Simulation summary

compound & symmetry & system & expt. & theory & remark & conduction band minimum below the vacuum level [eV] \\
\hline
YLuO3 & P63/mmc & (11-20) surface, 5.5 Å film & - & GGA-PBEsol & - & 1.9 \\
ordered InTe₀.₅Se₀.₅ & Cm & 2D sheet, 2-layer stack & - & HSE06@PBE & - & 4.1 \\
rutile GeO₂ & P4₂/mnm & (101) slab, thickness t = 9.6 Å & - & LDA & - & 6.6 \\
MgGeP2 & Pna21 & (010) surface, 16.3 Å film & - & r²SCAN+rVV10 & - & 4.0 \\
In₆TeSe₂S₃ & Cm & 2D sheet, 2-layer stack & - & PBE+D4 & doubtful & 4.9 \\
SnGeS₂Se₂ & - & 2D sheet & - & rev-vdW-DF2 & doubtful & 5.9 \\
ordered PbS₀.₂Se₀.₈ & Immm & (100) slab, thickness t = 8.7 Å & - & rSCAN & - & 3.6 \\
Cu₂S & - & thin film exposing the (001) face, ~8 Å thick, outermost Cu replaced by Li & - & r²SCAN & - & 2.4 \\
HfSiO₄ & Cmmm & (010) slab, thickness t = 13.0 Å & - & revTPSS & - & 5.6 \\
ordered MoS₀.₅Se₁.₅ & Pmn2₁ & 2D sheet, 1 monolayer & - & PBE+D3(BJ) & doubtful & 4.0 \\
PbSe & Cmcm & 2D sheet, 1 monolayer & PbSe (Fm-3m): electron affinity 4.2 eV & LDA & - & 3.4 \\
α-SnO & P4/nmm & 2D sheet, 2-layer stack & SnO (P4/nmm): electron affinity 3.8 eV (printed film about 4 nm thick, UPS) & r²SCAN & - & 3.5 \\